Q: What does r²SCAN give for S bound to the Si vacancy in Ni3Si (Pm-3m, cubic) (nearest neighbors of S: 12 Ni)?
A: The Bader charge on S is -0.60 e and the volume of the S atom's Bader basin is 13.5 Å3.

Task: estimate the r²SCAN result for the S(O)–Al(Si) pair in low quartz (SiO2) (charge +3, atom: S with 2 O at 1.60 to 1.78 Å, part of the defect).
Answer: QTAIM atomic charge of S in the ground state 1.15 e

Q: What does r²SCAN give for the point defect Sn(Zn) in cubic ZnS (in the q = 0 charge state)?
A: The ⟨q_Bader⟩ over 4 S atoms at 2.7 Å from the defect centre is -0.96 e, the ⟨q_Bader⟩ over 3 Zn atoms at 3.6 Å from the defect centre is 0.94 e, the ⟨q_Bader⟩ over 6 Zn atoms at 4.0 Å from the defect centre is 0.94 e, the ⟨q_Bader⟩ over 3 Zn atoms at 4.1 Å from the defect centre is 0.94 e and the ⟨q_Bader⟩ over 3 S atoms at 4.1 Å from the defect centre is -0.94 e.

Task: estimate the r²SCAN result for the S(O)–N(O) pair in beta-Ga2O3 (C2/m, monoclinic) (charge +1, on the O site with 3 Ga at 1.84 to 1.94 Å, atom: S with 1 N at 1.73 Å and 3 Ga at 2.26 to 2.31 Å, part of the defect).
Answer: QTAIM atomic charge of S in the ground state -0.19 e

Q: What does r²SCAN on r²SCAN+rVV10 geometries give for an S atom (bonded to 2 O, and to Mo of the surface) of intact adsorbed SO2 on pristine Mo(110) (coverage 0.89 × 10¹⁴ cm⁻²) (remark: at best metastable, as a reacted form is lower)?
A: The atoms-in-molecules (AIM) charge on S in the ground state is 0.97 e, the Q_Bader of S (final state, incl. core-hole charge) is 0.49 e and the Bader electrons gained by the adsorbate upon core-hole creation (overestimates the charge transfer) is 0.97.

Task: estimate the r²SCAN result for the H(i)–Ta(Mo) pair in 2H-MoS2 (P6_3/mmc, hexagonal) (2H polytype, at the measured lattice, charge 0, atom: S with 2 Mo at 2.42 Å and 1 Ta at 2.43 Å, 2.4 Å from the defect).
Answer: QTAIM atomic charge of S in the ground state -0.71 e and change in S Bader charge relative to the perfect crystal -0.09 e

Q: What does r²SCAN give for interstitial sulfur diffusion in Ni2Si (Pnma, orthorhombic) (highest saddle point for 3D diffusion, S coordinated by 5 Ni and 2 Si, host Ni displaced from lattice sites)?
A: The Bader charge on S is -0.91 e and the volume of the S atom's Bader basin is 13.1 Å3.

Task: estimate the r²SCAN on r²SCAN+rVV10 geometries result for an S atom (in F3S; bonded to 3 F, and to Ge of the surface) of reacted SF4 (split into F3S (on Ge) and F (on Si)) on Si0.5Ge0.5(100)-2×1 with 1 ML of H (one on every dimer atom) (coverage 0.82 × 10¹⁴ cm⁻²) (remark: one random arrangement of the alloy; other products may be lower).
Answer: atoms-in-molecules (AIM) charge on S in the ground state 1.47 e

Task: estimate the r²SCAN on r²SCAN+rVV10 geometries result for an S atom (bonded to O and 2 Cl) of intact adsorbed SOCl2 on amorphous HfO2 surface with OH at an areal density of 6.7 nm⁻² (coverage 0.84 × 10¹⁴ cm⁻²) (remark: one small patch, and a learned potential made the glass; at best metastable, as a reacted form is lower; less sure, as electrons probably drifted into a level that the hole pulls down).
Answer: Q_Bader of S (final state, incl. core-hole charge) 1.33 e and Bader electrons gained by the adsorbate upon core-hole creation (overestimates the charge transfer) 0.50

Q: What does r²SCAN give for S bound to the Si vacancy in ZrSi2 (Cmcm, orthorhombic) (most stable of the nonequivalent Si vacancy sites, S with 8 Si and 4 Zr neighbors)?
A: The Bader charge on S is -1.06 e and the volume of the S atom's Bader basin is 19.6 Å3.

Q: What does r²SCAN give for S bound to the Ti vacancy in TiSi (Pnma, orthorhombic) (S with 1 Si and 4 Ti neighbors, host Si shifted off the regular lattice positions)?
A: The Bader charge on S is -1.32 e and the volume of the S atom's Bader basin is 19.2 Å3.

Task: estimate the r²SCAN result for cleavage through a sheet of S on N sites in the (100) plane of TiN (Fm-3m) (2.79 S per nm² or 1 per 4 primitive cells of the plane, neutral cell, cut between atomic planes 2.12 Å apart, with Ti and N outermost on both sides, with S on the relaxed surface after cleaving).
Answer: Bader charge on S -1.27 e, shortest S-Ti interatomic distance 2.529 Å and signed perpendicular distance Δz of S above the outermost atom of the host 1.12 Å

Q: What does r²SCAN give for S bound to the C vacancy in TiC (Fm-3m, cubic) (nearest neighbors of S: 6 Ti)?
A: The Bader charge on S is -1.24 e and the volume of the S atom's Bader basin is 16.0 Å3.

Task: estimate the r²SCAN result for interstitial sulfur diffusion in Ni3Al (Pm-3m, cubic) (highest saddle point for 3D diffusion, S coordinated by 5 Ni and 2 Al, host Ni displaced from lattice sites) (remark: run without spin, though r2SCAN would give the crystal moments).
Answer: Bader charge on S -0.89 e and volume of the S atom's Bader basin 13.4 Å3